Relaxed structures from a DFT study of these cases:
- interstitial Br in Ta (Im-3m)
- a neutral Ta vacancy in Ta (Im-3m)
- Br trapped at a vacancy in Ta (Im-3m)
- Br migration by the interstitial mechanism in Ta (Im-3m)

They can include metastable forms, forms that only their symmetry keeps from distorting, and reference structures, such as a clean host or a free molecule. Many lattices were held, and may come from another functional. Learned potentials proposed many of the starting structures, and made any amorphous part.

A supercell (1 Br and 108 Ta atoms), relaxed in r2SCAN:
109
Lattice="9.9226 -9.9226 0 9.9226 0 -9.9226 9.9226 0 9.9226" pbc="T T T"
Ta 13.229 -3.305 -9.913
Ta 17.51 -8.269 -8.266
Ta 14.837 -4.94 -8.268
Ta 11.609 -1.667 -8.267
Ta 9.923 -3.29 -6.616
Ta 13.229 -3.305 -6.622
Ta 16.427 -6.538 -6.536
Ta 19.846 -6.504 -6.501
Ta 9.924 -0.111 -6.501
Ta 13.343 -0.078 -6.536
Ta 11.561 -4.962 -4.96
Ta 14.837 -8.269 -4.939
Ta 18.16 -8.269 -4.948
Ta 21.532 -8.269 -4.947
Ta 14.859 -4.947 -4.945
Ta 18.178 -4.934 -4.933
Ta 8.255 -1.681 -4.933
Ta 11.591 -1.681 -4.933
Ta 14.91 -1.669 -4.945
Ta 13.228 -9.915 -3.303
Ta 16.54 -9.914 -3.309
Ta 19.846 -9.921 -3.324
Ta 23.151 -9.915 -3.308
Ta 9.923 -6.618 -3.289
Ta 13.228 -6.624 -3.303
Ta 16.54 -6.624 -3.309
Ta 19.845 -6.618 -3.324
Ta 23.151 -6.623 -3.308
Ta 6.621 -3.308 -3.307
Ta 9.923 -3.308 -3.307
Ta 13.225 -3.308 -3.306
Ta 16.544 -3.308 -3.306
Ta 11.609 -8.269 -1.665
Ta 14.931 -8.269 -1.673
Ta 18.209 -8.269 -1.666
Ta 21.482 -8.269 -1.666
Ta 24.76 -8.269 -1.674
Ta 18.207 -4.962 -1.652
Ta 21.484 -4.962 -1.652
Ta 8.254 -4.934 -1.681
Ta 11.592 -4.934 -1.68
Ta 14.91 -4.947 -1.667
Ta 4.987 -1.669 -1.667
Ta 8.285 -1.654 -1.653
Ta 11.561 -1.654 -1.652
Ta 14.858 -1.669 -1.667
Ta 18.177 -1.682 -1.68
Ta 9.922 -6.5 -0.114
Ta 13.341 -6.539 -0.075
Ta 3.419 -0.077 -0.075
Ta 16.427 -0.077 -0.076
Ta 19.845 -0.116 -0.112
Ta 16.585 -6.595 -0.019
Ta 19.845 -6.606 -0.008
Ta 23.106 -6.595 -0.019
Ta 6.617 -3.31 0.009
Ta 9.923 -3.326 0.004
Ta 13.228 -3.311 0.01
Ta 16.54 -3.305 0.009
Ta 19.845 -3.29 0.004
Ta 6.662 -0.02 -0.019
Ta 9.923 -0.01 -0.008
Ta 13.183 -0.02 -0.019
Br 9.923 -8.268 1.65
Ta 12.259 -8.27 1.659
Ta 15.035 -8.269 1.655
Ta 18.21 -8.269 1.655
Ta 21.481 -8.269 1.655
Ta 24.656 -8.269 1.655
Ta 8.237 -4.949 1.655
Ta 11.609 -4.949 1.655
Ta 14.931 -4.941 1.655
Ta 18.209 -4.949 1.655
Ta 21.482 -4.949 1.655
Ta 5.009 -1.675 1.655
Ta 8.287 -1.667 1.655
Ta 11.559 -1.667 1.655
Ta 14.837 -1.675 1.655
Ta 18.16 -1.666 1.655
Ta 16.585 -6.595 3.329
Ta 19.846 -6.606 3.318
Ta 23.106 -6.595 3.329
Ta 6.617 -3.311 3.301
Ta 9.923 -3.326 3.306
Ta 13.228 -3.31 3.3
Ta 16.54 -3.305 3.3
Ta 6.663 -0.02 3.329
Ta 9.923 -0.01 3.318
Ta 13.183 -0.02 3.329
Ta 13.342 -6.538 3.387
Ta 16.427 -0.078 3.386
Ta 14.932 -8.269 4.984
Ta 18.209 -8.269 4.976
Ta 21.482 -8.269 4.976
Ta 18.208 -4.961 4.962
Ta 11.591 -4.934 4.99
Ta 14.91 -4.947 4.977
Ta 8.285 -1.654 4.962
Ta 11.561 -1.654 4.962
Ta 14.859 -1.669 4.977
Ta 16.54 -9.915 6.619
Ta 19.846 -9.92 6.634
Ta 16.54 -6.623 6.619
Ta 9.923 -3.308 6.616
Ta 13.225 -3.308 6.616
Ta 11.592 -1.682 8.242
Ta 18.159 -8.269 8.257
Ta 14.858 -4.947 8.255
Ta 16.427 -6.538 9.847

A supercell (1 Br and 107 Ta atoms), relaxed in r2SCAN:
108
Lattice="9.9226 -9.9226 0 9.9226 0 -9.9226 9.9226 0 9.9226" pbc="T T T"
Br 10.044 -0.275 -9.674
Ta 18.191 -8.247 -8.289
Ta 14.893 -4.97 -8.277
Ta 11.661 -1.74 -8.179
Ta 16.545 -6.614 -6.617
Ta 9.923 -3.319 -6.601
Ta 13.26 -3.343 -6.578
Ta 6.631 -0.001 -6.629
Ta 9.924 -0.008 -6.566
Ta 13.223 -0.002 -6.613
Ta 14.888 -8.281 -4.962
Ta 18.192 -8.268 -4.965
Ta 21.496 -8.268 -4.963
Ta 11.567 -4.969 -4.952
Ta 14.897 -4.97 -4.951
Ta 18.209 -4.959 -4.962
Ta 8.264 -1.657 -4.954
Ta 14.892 -1.644 -4.951
Ta 11.584 -1.662 -4.946
Ta 16.533 -9.919 -3.305
Ta 19.842 -9.917 -3.296
Ta 23.153 -9.919 -3.302
Ta 9.92 -6.621 -3.3
Ta 13.228 -6.613 -3.307
Ta 16.542 -6.618 -3.303
Ta 19.843 -6.616 -3.305
Ta 23.144 -6.615 -3.307
Ta 6.607 -3.297 -3.304
Ta 9.921 -3.299 -3.297
Ta 13.237 -3.303 -3.296
Ta 16.544 -3.305 -3.307
Ta 14.87 -8.264 -1.657
Ta 18.189 -8.269 -1.652
Ta 21.495 -8.267 -1.653
Ta 24.811 -8.257 -1.664
Ta 11.55 -8.246 -1.673
Ta 11.586 -4.952 -1.662
Ta 18.192 -4.956 -1.652
Ta 21.496 -4.958 -1.653
Ta 8.253 -4.947 -1.667
Ta 4.944 -1.653 -1.654
Ta 14.896 -1.655 -1.657
Ta 8.262 -1.643 -1.656
Ta 11.578 -1.645 -1.656
Ta 18.187 -1.633 -1.675
Ta 14.887 -4.96 -1.64
Ta 16.526 -9.917 -0.003
Ta 23.158 -9.916 -0.005
Ta 26.398 -9.914 -0.006
Ta 6.634 -6.625 -0.003
Ta 13.204 -6.626 -0.002
Ta 16.533 -6.616 -0.001
Ta 19.842 -6.624 -0.003
Ta 23.154 -6.619 -0.002
Ta 9.916 -6.52 -0.016
Ta 19.848 -3.352 0.009
Ta 6.611 -3.3 0
Ta 9.919 -3.282 -0.007
Ta 13.232 -3.299 0
Ta 16.553 -3.292 0.002
Ta 23.147 -3.309 0.004
Ta 3.347 -0.001 0.002
Ta 9.921 0 0.001
Ta 18.185 -8.265 1.645
Ta 21.5 -8.265 1.646
Ta 14.878 -4.963 1.642
Ta 8.261 -1.648 1.65
Ta 14.866 -8.267 1.654
Ta 24.819 -8.264 1.657
Ta 11.58 -8.231 1.66
Ta 8.262 -4.954 1.656
Ta 11.581 -4.952 1.657
Ta 18.188 -4.967 1.658
Ta 21.506 -4.975 1.664
Ta 4.957 -1.661 1.663
Ta 14.889 -1.658 1.66
Ta 18.136 -1.702 1.704
Ta 11.579 -1.648 1.65
Ta 16.533 -9.921 3.301
Ta 19.841 -9.914 3.285
Ta 23.155 -9.921 3.3
Ta 9.921 -6.628 3.284
Ta 13.226 -6.606 3.311
Ta 16.53 -6.617 3.299
Ta 19.844 -6.624 3.302
Ta 23.159 -6.624 3.305
Ta 6.625 -3.306 3.308
Ta 9.922 -3.296 3.297
Ta 13.222 -3.301 3.303
Ta 16.522 -3.324 3.326
Ta 18.176 -8.254 4.949
Ta 14.878 -8.277 4.96
Ta 21.508 -8.259 4.954
Ta 11.558 -4.958 4.959
Ta 14.874 -4.961 4.962
Ta 18.2 -4.963 4.965
Ta 8.262 -1.654 4.956
Ta 11.581 -1.655 4.953
Ta 14.879 -1.641 4.964
Ta 19.839 -9.905 6.524
Ta 16.557 -9.918 6.626
Ta 23.127 -9.919 6.627
Ta 16.533 -6.607 6.609
Ta 9.921 -3.283 6.629
Ta 13.228 -3.31 6.607
Ta 18.192 -8.242 8.246
Ta 11.586 -1.662 8.23
Ta 14.879 -4.959 8.279
